{"formula": "Er₃Ni₇B₂", "sg": "P6₃/mmc, no. 194", "xc": "r2SCAN", "unscreened plasma energy of free electrons [eV]": 2.77, "least unscreened plasma energy over polarisations [eV]": 2.45, "lowest plasmon [eV]": 10.94, "plasmonic quality −ε1/ε2 at 633 nm": 0.20, "sunlight absorbed by an opaque piece [%]": 40, "daylight through a 10 nm film [%]": 23}
{"formula": "YPd₄Ge₁₂", "sg": "Im3̄, no. 204", "xc": "r2SCAN", "unscreened plasma energy of free electrons [eV]": 3.49, "lowest plasmon [eV]": 16.91, "sunlight absorbed by an opaque piece [%]": 35, "daylight through a 10 nm film [%]": 15, "mean interband ε2 from 800 to 2500 nm": 53}
{"formula": "Ti2Rh5Ir", "sg": "Amm2", "xc": "r2SCAN", "unscreened plasma energy of free electrons [eV]": 4.90, "least unscreened plasma energy over polarisations [eV]": 4.73, "lowest plasmon [eV]": 10.32, "sunlight absorbed by an opaque piece [%]": 36, "daylight through a 10 nm film [%]": 8, "width of hyperbolic range [eV]": 0.00}
{"formula": "Y₅Si₂Bi₂", "sg": "Cmce, no. 64", "xc": "r²SCAN+rVV10", "unscreened plasma energy of free electrons [eV]": 1.85, "least unscreened plasma energy over polarisations [eV]": 1.22, "lowest plasmon [eV]": 14.43, "sunlight absorbed by an opaque piece [%]": 56, "daylight through a 10 nm film [%]": 32, "width of hyperbolic range [eV]": 0.00}
{"formula": "La₄Pd₂Au₅", "sg": "P2/m, no. 10", "xc": "r2SCAN", "unscreened plasma energy of free electrons [eV]": 3.37, "least unscreened plasma energy over polarisations [eV]": 3.14, "lowest plasmon [eV]": 10.68, "plasmonic quality −ε1/ε2 at 633 nm": 0.25, "sunlight absorbed by an opaque piece [%]": 44, "daylight through a 10 nm film [%]": 40}
{"formula": "Ca2Pd3PtAl4", "sg": "P-4m2", "xc": "r2SCAN", "unscreened plasma energy of free electrons [eV]": 4.98, "least unscreened plasma energy over polarisations [eV]": 4.06, "lowest plasmon [eV]": 11.45, "plasmonic quality −ε1/ε2 at 633 nm": 1.5, "sunlight absorbed by an opaque piece [%]": 25, "daylight through a 10 nm film [%]": 40}
{"formula": "ZnGa4Bi", "sg": "C2/m", "xc": "r2SCAN", "unscreened plasma energy of free electrons [eV]": 3.25, "least unscreened plasma energy over polarisations [eV]": 2.65, "lowest plasmon [eV]": 13.51, "plasmonic quality −ε1/ε2 at 633 nm": 0.15, "sunlight absorbed by an opaque piece [%]": 31, "daylight through a 10 nm film [%]": 9}
{"formula": "ScNi₃", "sg": "P6₃/mmc, no. 194", "xc": "r2SCAN", "unscreened plasma energy of free electrons [eV]": 3.76, "least unscreened plasma energy over polarisations [eV]": 3.04, "lowest plasmon [eV]": 10.93, "plasmonic quality −ε1/ε2 at 633 nm": 0.14, "sunlight absorbed by an opaque piece [%]": 38, "daylight through a 10 nm film [%]": 16}
{"formula": "TaPd₈Al₂", "sg": "C2/m, no. 12", "xc": "r2SCAN", "unscreened plasma energy of free electrons [eV]": 3.56, "least unscreened plasma energy over polarisations [eV]": 3.08, "sunlight absorbed by an opaque piece [%]": 40, "daylight through a 10 nm film [%]": 17, "width of hyperbolic range [eV]": 0.00, "mean interband ε2 from 800 to 2500 nm": 39}
{"formula": "LaPd₂PtP", "sg": "P4/nmm, no. 129", "xc": "r2SCAN", "unscreened plasma energy of free electrons [eV]": 3.45, "least unscreened plasma energy over polarisations [eV]": 3.25, "lowest plasmon [eV]": 13.29, "sunlight absorbed by an opaque piece [%]": 46, "daylight through a 10 nm film [%]": 28, "width of hyperbolic range [eV]": 0.00}
{"formula": "RbAg4Br7", "sg": "Immm", "xc": "r²SCAN+rVV10", "unscreened plasma energy of free electrons [eV]": 2.48, "least unscreened plasma energy over polarisations [eV]": 0.37, "lowest plasmon [eV]": 1.90, "width of clear window above plasmon [eV]": 2.19, "sunlight absorbed by an opaque piece [%]": 61, "daylight through a 10 nm film [%]": 96}
{"formula": "HfCuAgZn", "sg": "F-43m", "xc": "r2SCAN", "unscreened plasma energy of free electrons [eV]": 4.89, "lowest plasmon [eV]": 12.66, "plasmonic quality −ε1/ε2 at 633 nm": 0.51, "sunlight absorbed by an opaque piece [%]": 45, "daylight through a 10 nm film [%]": 42, "mean interband ε2 from 800 to 2500 nm": 26}
{"formula": "Mg₃Rh₂In₂", "sg": "R3̄m, no. 166", "xc": "r2SCAN", "unscreened plasma energy of free electrons [eV]": 5.20, "least unscreened plasma energy over polarisations [eV]": 3.61, "lowest plasmon [eV]": 12.82, "plasmonic quality −ε1/ε2 at 633 nm": 0.08, "sunlight absorbed by an opaque piece [%]": 41, "daylight through a 10 nm film [%]": 34}
{"formula": "Y₃Rh₂Sn₇", "sg": "Cmmm, no. 65", "xc": "r2SCAN", "unscreened plasma energy of free electrons [eV]": 3.90, "least unscreened plasma energy over polarisations [eV]": 2.49, "lowest plasmon [eV]": 14.01, "sunlight absorbed by an opaque piece [%]": 41, "daylight through a 10 nm film [%]": 20, "width of hyperbolic range [eV]": 0.00}
{"formula": "La₂Ir₃ZnAs₄", "sg": "P4̄m2, no. 115", "xc": "r2SCAN", "unscreened plasma energy of free electrons [eV]": 4.13, "least unscreened plasma energy over polarisations [eV]": 3.19, "lowest plasmon [eV]": 16.62, "sunlight absorbed by an opaque piece [%]": 49, "daylight through a 10 nm film [%]": 34, "width of hyperbolic range [eV]": 0.00}
{"formula": "CaPd₂Sb", "sg": "Pnma, no. 62", "xc": "r2SCAN", "unscreened plasma energy of free electrons [eV]": 2.48, "least unscreened plasma energy over polarisations [eV]": 1.96, "lowest plasmon [eV]": 11.86, "sunlight absorbed by an opaque piece [%]": 52, "daylight through a 10 nm film [%]": 25, "width of hyperbolic range [eV]": 0.00}